DFT results

| Crystal | Symmetry | System | Method | Remark | CBM effective mass [m_e] |
|---|---|---|---|---|---|
| ZrS2 | R-3m | sheet, 1 layer | MS2 | - | 0.52 |
| Al2 O5 Si1 | Cmcm | - | optB86b-vdW | - | 0.42 |
| Al3 As2 Ga1 Sb2 | Pm | - | MS2 | doubtful | 0.19 |
| ordered In₀.₂Al₀.₈P | I4̄ | - | r2SCAN+D3(BJ)-ATM | doubtful | 0.33 |
| Cl2 Ni1 | P6₃mc | atomically thin sheet, 1 layer | r2SCAN+rVV10+SOC | doubtful | 1.40 |
| RbKPtTe2 | Imm2 | - | r2SCAN+rVV10 | - | 0.42 |
| NaAuI3 | C2/m | - | WC | - | 0.37 |
| ordered In₀.₅Ga₀.₅Se | P3m1 | atomically thin sheet, 1 layer | rev-vdW-DF2 | - | 0.16 |